| Crystal | Space group | Case | Theory | Remark | Result | experiment |
|---|---|---|---|---|---|---|
| K2N2O5 | P1 | - | hybrid DFT (HSE06) | doubtful: two programs disagree under PBEsol | c 7.088 Å | - |
| CeGa2 | P6/mmm | - | hybrid DFT (HSE06) | - | DOS near EF (about ±0.2 eV) 0.400 states/eV per atom; spin polarization ratio near the Fermi energy 0.51 %; largest local magnetic moment (spin contribution) 0.972 μ_B | - |
| Hf5Ga2C3 | C2/m | neutral V(C) (site 1 of 2), 30-atom cell, μi = μi(pure element) | hybrid DFT (HSE06) | doubtful: it includes the strain energy of another functional's geometry | formation energy E_f 3.6 eV | - |
| H2HgNBr | Pmma | - | r2SCAN+D3(BJ) | - | bulk modulus K 32 GPa | - |
| SrCu3 | R-3m | - | PBEsol+D3 | - | DOS near EF (about ±0.4 eV) 0.410 states/eV per atom | - |
| D019 Mn3Ge | - | - | DFT (r2SCAN) | - | DOS near EF (about ±0.4 eV) 0.695 states/eV per atom; spin polarization ratio near the Fermi energy -28.31 %; largest local magnetic moment (spin contribution) 3.547 μ_B | ordered moment 2.4 μB (D0_19, for Mn, 77 K, composition Mn3.4Ge) |
| Rb2MgCdF6 | Fm-3m | neutral F(i), 30-atom cell, μi = μi(pure element) | SevenNet-0 (machine-learned potential) | - | formation energy E_f 0.6 eV | - |
| Ru2B3 | P6_3/mmc | Ge(Ru), 1 in every 16 substituted | DFT (r2SCAN) | - | substitutional energy 5.2 eV | - |